Simulation summary

Within PBEsol, normal spinel MgGa2O4 (biaxially strained by -2% in the (001) plane) (remark: doubtful) is found to have a hole mass (harmonic mean over directions) of 1.398 m_e.

Within RPBE, chalcopyrite MgSiN2 (I-42d) (remark: doubtful: it includes the strain energy of another functional's geometry) is found to have an energy relative to the Pna21 structure of 30.05 meV/atom.

Measurements on Rb2TaCl6 (phase not stated) find a formation enthalpy of -1669 kJ/mol (single crystal, 298 K). Rb2TaCl6 (Fm-3m) was studied in PBEsol (remark: doubtful: it includes the strain energy of another functional's geometry), where its formation energy equals -1.68 eV/atom.

Ge2Mo3C3Sn2 (P3m1) was studied in vdW-DF-cx, where its volume equals 17.6 Å³/atom.